DFT results

the reaction Si3H8* → SiH3SiH2* + SiH3* on Si-terminated PtSi(011) (axes b < a < c) was studied in harmonic transition-state theory on RPBE//rev-vdW-DF2, where its log10 of the backward rate constant in s⁻¹ (300 °C, per site at unit coverages) equals -7.7 and its log10 of the reaction probability per collision from the gas (300 °C) equals -14.2.
Within harmonic transition-state theory on r2SCAN+rVV10//rev-vdW-DF2, the reaction Ti(CH3CH(CH3)O)4* → Ti(CH3CH(CH3)O)3(CH3C(CH3)O)* + H* on Al-terminated Al3Ti(110) (remark: the same calculation in rev-vdW-DF2 missed its lab check on barriers; a lower minimum than the products' lies just after the saddle) is found to have a log10 of the backward rate constant in s⁻¹ (300 °C, per site at unit coverages) of 3.3.
Within harmonic transition-state theory on RPBE//rev-vdW-DF2, the reaction SiCl3I* → SiCl2I* + Cl* on Si-terminated tetragonal MoSi2(112) is found to have a log10 of the backward rate constant in s⁻¹ (300 °C, per site at unit coverages) of -5.8 and a log10 of the reaction probability per collision from the gas (300 °C) of -12.5.
the reaction Si2H6* → SiH3SiH2* + H* on Mo(110) precovered with 10.7 O per nm² (1.12 nm² cell) was studied in harmonic transition-state theory on optB88-vdW//rev-vdW-DF2 (remark: the same calculation in rev-vdW-DF2 missed its lab check on clean surfaces' barriers; the layer rearranges into a lower form than its reference; the layer rearranges into a higher form than its reference, and a lower one may exist; an adsorbed state may be short-lived; the layer has a lower arrangement that the search missed; the barrier may be too low, as DFT didn't follow the whole path), where its log10 of the backward rate constant in s⁻¹ (300 °C, per site at unit coverages) equals 2.7.
the surface reaction AlH(CH$_{3}$)$_{2}$F_ad → Al(CH$_{3}$)$_{2}$F_ad + H_ad on Al-terminated RuAl(100) in the presence of 13.0 coadsorbed F per nm² (slab area 1.07 × 10⁻¹⁴ cm² per cell) was studied in harmonic transition-state theory on RPBE//rev-vdW-DF2 (remark: the layer rearranges into a higher form than its reference, and a lower one may exist; an adsorbed state may be short-lived; the surface itself rearranges; no saddle, and the path may rise further), where its log10 of the backward rate constant in s⁻¹ (300 °C, per site at unit coverages) equals 13.1.
the ScI₃* + AlCl₂* → AlCl₂I* + ScI₂* step on the (111) surface of Al₃Sc with mixed Al/Sc termination was studied in harmonic transition-state theory on rev-vdW-DF2 (remark: this method missed its lab check on barriers; the barrier may be too low, as DFT didn't follow the whole path), where its log10 of the backward rate constant in s⁻¹ (300 °C, per site at unit coverages) equals 13.1.
Within harmonic transition-state theory on RPBE//rev-vdW-DF2, the elementary step CH$_{3}$CH(CH$_{3}$)O* + NH$_{3}$* → CH$_{3}$CH(CH$_{3}$)OH* + NH$_{2}$* on N/Ti-terminated TiN(100) (remark: the saddle has no imaginary mode on a rigid slab; a lower minimum than the products' lies just after the saddle) is found to have a log10 of the backward rate constant in s⁻¹ (300 °C, per site at unit coverages) of 13.0.
the reaction Ti(N(CH3)2)4* → Ti(N(CH3)2)3* + N(CH3)2* on Si-terminated TiSi(210) (axes b < c < a) was studied in harmonic transition-state theory on RPBE//rev-vdW-DF2 (remark: the barrier may be too low, as DFT didn't follow the whole path), where its log10 of the backward rate constant in s⁻¹ (300 °C, per site at unit coverages) equals 5.9 and its log10 of the reaction probability per collision from the gas (300 °C) equals -15.8.
the reaction CoH(tmeda)Cl* + H* → Co(tmeda)Cl* + H2* on Al/Co-terminated CoAl(110) (tmeda: tetramethylethylenediamine) was studied in harmonic transition-state theory on r2SCAN+rVV10//rev-vdW-DF2 (remark: the same calculation in rev-vdW-DF2 missed its lab check on barriers; the energy of spin polarization is rev-vdW-DF2's; may be too high, as its change with spin is borrowed; the slab's lower magnetic state isn't used), where its log10 of the backward rate constant in s⁻¹ (300 °C, per site at unit coverages) equals 7.1.
Within harmonic transition-state theory on optB88-vdW//rev-vdW-DF2, the formation of C* and CCCCC* from open-chain C6* on the Si-terminated CoSi$_{2}$(111) slab (chain-C6: a chain of bare carbon atoms) (remark: the same calculation in rev-vdW-DF2 missed its lab check on barriers; the surface itself rearranges; a lower minimum than the products' lies just after the saddle) is found to have a log10 of the backward rate constant in s⁻¹ (300 °C, per site at unit coverages) of 9.8.
the elementary step CCN* → CN* + C* on CoSi(100) with mixed Co/Si termination was studied in harmonic transition-state theory on optB88-vdW//rev-vdW-DF2 (remark: the same calculation in rev-vdW-DF2 missed its lab check on barriers; the surface itself rearranges), where its log10 of the backward rate constant in s⁻¹ (300 °C, per site at unit coverages) equals 4.4.
Al(CH$_{3}$)$_{2}$Cl(ads) + Ti(CH$_{3}$)Cl$_{3}$(ads) → Al(CH$_{3}$)$_{2}$Cl$_{2}$(ads) + Ti(CH$_{3}$)Cl$_{2}$(ads) on Al-terminated γ-TiAl(110) was studied in harmonic transition-state theory on r2SCAN+rVV10//rev-vdW-DF2 (remark: the same calculation in rev-vdW-DF2 missed its lab check on barriers; the energy of spin polarization is rev-vdW-DF2's; the saddle is only one stage's, and another may be higher; DFT didn't follow the whole path; the slab's lower magnetic state isn't used), where its log10 of the backward rate constant in s⁻¹ (300 °C, per site at unit coverages) equals 9.1.
Within harmonic transition-state theory on rev-vdW-DF2, the F-transfer step from adsorbed SiH$_{3}$F to the Ir(111) surface, SiH$_{3}$F* → SiH$_{3}$* + F* (remark: this method missed its lab check on barriers; it probably has a faster way to split; only an estimate, as no saddle converged; a reactant or product has no intact minimum) is found to have a log10 of the backward rate constant in s⁻¹ (300 °C, per site at unit coverages) of 13.1.
Within harmonic transition-state theory on r2SCAN+rVV10//rev-vdW-DF2, the F-transfer step from adsorbed AlHF to the Rh(111) surface, AlHF* → AlH* + F* (remark: the same calculation in rev-vdW-DF2 missed its lab check on barriers; the slab's lower magnetic state isn't used) is found to have a log10 of the backward rate constant in s⁻¹ (300 °C, per site at unit coverages) of 11.3.
Within harmonic transition-state theory on r2SCAN+rVV10//rev-vdW-DF2, the cleavage of one H atom from adsorbed N(CH$_{3}$)$_{2}$ to form CH$_{3}$NCH$_{2}$* and H* on the Sc/Si termination of ScSi(010) (axes chosen so that c < a < b) (remark: the same calculation in rev-vdW-DF2 missed its lab check on barriers; the program warned about an electronic state) is found to have a log10 of the backward rate constant in s⁻¹ (300 °C, per site at unit coverages) of 5.8.
the splitting of SiH$_{3}$CH$_{3}$* into CH$_{3}$* and SiH$_{3}$* on the TaSi$_{2}$(10$\bar{1}$2) surface with silicon as the outermost layer was studied in harmonic transition-state theory on r2SCAN+rVV10//rev-vdW-DF2 (remark: the same calculation in rev-vdW-DF2 missed its lab check on barriers; only an estimate, as no saddle converged; a reactant or product has no intact minimum; further bonds break past the saddle), where its log10 of the backward rate constant in s⁻¹ (300 °C, per site at unit coverages) equals -0.9.
H$_{2}$O* + O* → 2 OH* on the Co(0001) surface was studied in harmonic transition-state theory on r2SCAN+rVV10//rev-vdW-DF2 (remark: the same calculation in rev-vdW-DF2 missed its lab check on barriers), where its log10 of the backward rate constant in s⁻¹ (300 °C, per site at unit coverages) equals 5.5.
Within harmonic transition-state theory on rev-vdW-DF2, the surface reaction TaI$_{5}$* + AlH$_{2}$* ⟶ TaI$_{4}$* + AlH$_{2}$I* on the Al-terminated Al$_{3}$Ta(110) slab (remark: this method missed its lab check on barriers; further bonds break past the saddle) is found to have a log10 of the backward rate constant in s⁻¹ (300 °C, per site at unit coverages) of -2.7.
the reaction Al(CH3)3* → Al(CH3)2* + CH3* on Al-terminated θ-CuAl2(001) precovered with 15.7 Al per nm² (slab area 1.46 × 10⁻¹⁴ cm² per cell) was studied in harmonic transition-state theory on optB88-vdW//rev-vdW-DF2 (remark: the same calculation in rev-vdW-DF2 missed its lab check on clean surfaces' barriers; the surface itself rearranges), where its log10 of the backward rate constant in s⁻¹ (300 °C, per site at unit coverages) equals 8.2 and its log10 of the reaction probability per collision from the gas (300 °C) equals 0.0.
Within harmonic transition-state theory on rev-vdW-DF2, the H-transfer step from adsorbed RuHCl(CO)$_{3}$ to the Ru(0001) surface, RuHCl(CO)$_{3}$* → RuCl(CO)$_{3}$* + H* (remark: this method missed its lab check on barriers) is found to have a log10 of the backward rate constant in s⁻¹ (300 °C, per site at unit coverages) of 6.5.
Within harmonic transition-state theory on optB88-vdW//rev-vdW-DF2, bond cleavage in Mo(NH)Cl$_{4}$* yielding Mo(NH)Cl$_{3}$* and Cl* on the Mo/N-terminated (001) facet of β-phase Mo$_{2}$N (remark: the same calculation in rev-vdW-DF2 missed its lab check on barriers; the program warned about an electronic state) is found to have a log10 of the backward rate constant in s⁻¹ (300 °C, per site at unit coverages) of 4.4.
the decomposition of chemisorbed or physisorbed AlH(CH$_{3}$)$_{2}$ to surface-bound Al(CH$_{3}$)$_{2}$ and H on Al/Ir-terminated IrAl(110) was studied in harmonic transition-state theory on optB88-vdW//rev-vdW-DF2 (remark: the same calculation in rev-vdW-DF2 missed its lab check on barriers; it probably has a faster way to split), where its log10 of the backward rate constant in s⁻¹ (300 °C, per site at unit coverages) equals 11.8 and its log10 of the reaction probability per collision from the gas (300 °C) equals 0.0.
the reaction N(CH3)2* → CH3NCH2* + H* on Si-terminated tetragonal WSi2(112) was studied in harmonic transition-state theory on rev-vdW-DF2 (remark: this method missed its lab check on barriers; the surface itself rearranges), where its log10 of the backward rate constant in s⁻¹ (300 °C, per site at unit coverages) equals 5.7.
the reaction Ni(iPr-dad)2* → Ni(CH3CH(CH3)NCHCHNC(CH3)CH3)(iPr-dad)* + H* on Ni/Si-terminated NiSi(111) precovered with 13.0 Si per nm² (1.54 nm² cell, iPr-dad: 1,4-diisopropyl-1,4-diazabutadiene) was studied in harmonic transition-state theory on RPBE//rev-vdW-DF2 (remark: the surface itself rearranges; the search may have missed a lower arrangement of the layer), where its log10 of the backward rate constant in s⁻¹ (300 °C, per site at unit coverages) equals -2.2.